Calculated properties

At the DFT-r2SCAN level, La on Hf's site next to N on O's site in HfO2 [Pca21] (in its lowest form at each charge) (remark: the supercell may bias an open shell's anisotropy; not checked against measurements) shows a slope of the formation energy with tensile biaxial strain in the (001) plane (charge +1, Fermi level at the valence band top) of -251 meV/% and a slope of the formation energy with tensile strain under uniaxial stress along [100] (charge +1, Fermi level at the valence band top) of -115 meV/%.
At the DD-r2SCAN level, vanadium at the Y position in C-type yttria (in its lowest form at each charge) (remark: the supercell may bias an open shell's anisotropy; not checked against measurements) shows a slope of the formation energy with tensile biaxial strain in the (001) plane (charge 0) of 120 meV/%, a slope of the formation energy with tensile strain under uniaxial stress along [110] (charge 0, minimum over orientations) of 37 meV/% and a slope of the formation energy with tensile strain under uniaxial stress along [110] (charge 0, maximum over orientations) of 60 meV/%.
At the DFT-HSE06 level, C<sub>Al</sub>-Mg<sub>Al</sub> in corundum (aluminum oxide) (in its lowest form at each charge) (remark: the supercell may bias an open shell's anisotropy; not checked against measurements) shows a slope of the formation energy with tensile biaxial strain in the (001) plane (charge -1, Fermi level at the valence band top) of -46 meV/%, a slope of the formation energy with tensile strain under uniaxial stress along [100] (charge -1, Fermi level at the valence band top, minimum over orientations) of -25 meV/% and a slope of the formation energy with tensile strain under uniaxial stress along [100] (charge -1, Fermi level at the valence band top, maximum over orientations) of 0 meV/%.